First-principles data

BEEF-vdW gives Bi2ScO4F in C2/m (remark: doubtful) a directionally averaged hole effective mass (harmonic mean) of 1.058 m_e.